Computed values

With r2SCAN, we obtain for the point defect Ru(i) in monoclinic hafnium oxide a d_min(Ru–O), q = -2 of 2.04 Å.

Calculations on the point defect Ru(i) in hafnon (hafnium silicate) with r2SCAN yield a d_min(Ru–O), q = +4 of 1.97 Å, a d_min(Ru–O), q = +3 of 2.01 Å, a d_min(Ru–O), q = +2 of 2.05 Å, a d_min(Ru–O), q = +1 of 2.06 Å, a d_min(Ru–O), q = 0 of 2.03 Å and a d_min(Ru–O), q = -2 of 2.07 Å.

Calculations on the point defect Ru(Be) in wurtzite beryllium oxide with DD-RSH-CAM yield a d_min(Ru–O), q = 0 of 2.01 Å, a Δr(Ru) from the lattice site, q = 0 of 0.25 Å, a d_min(Ru–O), q = -1 of 2.06 Å, a Δr(Ru) from the lattice site, q = -1 of 0.04 Å, a d_min(Ru–O), q = -2 of 1.97 Å and a Δr(Ru) from the lattice site, q = -2 of 0.36 Å.

Calculations on the point defect Ru(i) in rhombohedral yttrium oxyfluoride in No. 166 with HSE06 yield a d_min(Ru–O), q = +5 of 1.96 Å, a d_min(Ru–O), q = +4 of 2.00 Å, a d_min(Ru–O), q = +3 of 2.10 Å, a d_min(Ru–O), q = +2 of 2.15 Å, a d_min(Ru–O), q = +1 of 2.18 Å and a d_min(Ru–O), q = 0 of 2.36 Å.

Calculations on Ru on Nb's site in ferroelectric LiNbO3 in R3c with r2SCAN yield a d_min(Ru–O), q = -1 of 1.89 Å, a Δr(Ru) from the lattice site, q = -1 of 0.13 Å, a d_min(Ru–O), q = -2 of 1.98 Å, a Δr(Ru) from the lattice site, q = -2 of 0.15 Å, a d_min(Ru–O), q = -3 of 2.01 Å and a Δr(Ru) from the lattice site, q = -3 of 0.18 Å.

Calculations on Ru on Te's site in α-TeO2 in P41212 with HSE06 (remark: this charge state isn't settled) yield a d_min(Ru–O), q = 0 of 1.82 Å, a Δr(Ru) from the lattice site, q = 0 of 0.24 Å, a d_min(Ru–O), q = -1 of 1.92 Å, a Δr(Ru) from the lattice site, q = -1 of 0.51 Å, a d_min(Ru–O), q = -3 of 1.97 Å and a Δr(Ru) from the lattice site, q = -3 of 0.20 Å.

With HSE06, we obtain for the point defect Ru(Sr) in cubic strontium titanate a d_min(Ru–O), q = +4 of 1.61 Å, a Δr(Ru) from the lattice site, q = +4 of 0.97 Å, a d_min(Ru–O), q = +2 of 1.89 Å, a Δr(Ru) from the lattice site, q = +2 of 1.05 Å, a d_min(Ru–O), q = +1 of 1.94 Å and a Δr(Ru) from the lattice site, q = +1 of 1.02 Å.

With DD-RSH-CAM, we obtain for the point defect Ru(Al) in sapphire (alumina) a d_min(Ru–O), q = -5 of 1.96 Å and a Δr(Ru) from the lattice site, q = -5 of 0.91 Å.

Calculations on the point defect Ru(Si) in sinoite (disilicon dinitride oxide) with r2SCAN yield a d_min(Ru–O), q = +1 of 1.81 Å, a Δr(Ru) from the lattice site, q = +1 of 0.18 Å, a d_min(Ru–O), q = 0 of 1.84 Å, a Δr(Ru) from the lattice site, q = 0 of 0.25 Å, a d_min(Ru–O), q = -1 of 1.95 Å and a Δr(Ru) from the lattice site, q = -1 of 0.35 Å.

Calculations on the point defect Ru(i) in cubic indium oxide with HSE06 yield a d_min(Ru–O), q = +5 of 1.92 Å, a d_min(Ru–O), q = +4 of 1.91 Å, a d_min(Ru–O), q = +3 of 2.02 Å and a d_min(Ru–O), q = +2 of 2.15 Å.

Calculations on the point defect Ru(i) in rutile (titanium dioxide) with HSE06 yield a d_min(Ru–O), q = +6 of 1.76 Å, a d_min(Ru–O), q = +5 of 1.87 Å, a d_min(Ru–O), q = +4 of 1.88 Å, a d_min(Ru–O), q = +3 of 1.98 Å, a d_min(Ru–O), q = +2 of 1.99 Å and a d_min(Ru–O), q = +1 of 2.00 Å.

Calculations on the point defect Ru(Y) in C-type yttrium oxide (at the 8a Wyckoff position with 6 O nearest neighbours, average distance 2.28 Å) with DD-RSH-CAM yield a d_min(Ru–O), q = -2 of 2.52 Å, a Δr(Ru) from the lattice site, q = -2 of 0.00 Å, a d_min(Ru–O), q = -3 of 2.24 Å, a Δr(Ru) from the lattice site, q = -3 of 1.01 Å, a d_min(Ru–O), q = -4 of 2.06 Å and a Δr(Ru) from the lattice site, q = -4 of 1.31 Å.

Calculations on the point defect Ru(Y) in YAG (YAG) with HSE06 yield a d_min(Ru–O), q = -1 of 2.35 Å, a Δr(Ru) from the lattice site, q = -1 of 0.01 Å, a d_min(Ru–O), q = -2 of 2.09 Å, a Δr(Ru) from the lattice site, q = -2 of 0.97 Å, a d_min(Ru–O), q = -3 of 2.12 Å and a Δr(Ru) from the lattice site, q = -3 of 1.07 Å.

With HSE06, we obtain for the point defect Ru(i) in hexagonal lanthanum oxide a d_min(Ru–O), q = +5 of 1.96 Å, a d_min(Ru–O), q = +4 of 1.95 Å, a d_min(Ru–O), q = +3 of 2.12 Å, a d_min(Ru–O), q = +2 of 2.18 Å, a d_min(Ru–O), q = +1 of 2.20 Å and a d_min(Ru–O), q = 0 of 2.10 Å.

Calculations on the point defect Ru(Li) in ferroelectric lithium tantalate with DD-RSH-CAM yield a d_min(Ru–O), q = -1 of 2.08 Å and a Δr(Ru) from the lattice site, q = -1 of 0.41 Å.

Calculations on the point defect Ru(Zr) in polar orthorhombic zirconia with HSE06 yield a d_min(Ru–O), q = 0 of 1.91 Å, a Δr(Ru) from the lattice site, q = 0 of 0.29 Å, a d_min(Ru–O), q = -1 of 2.00 Å, a Δr(Ru) from the lattice site, q = -1 of 0.29 Å, a d_min(Ru–O), q = -2 of 2.08 Å and a Δr(Ru) from the lattice site, q = -2 of 0.45 Å.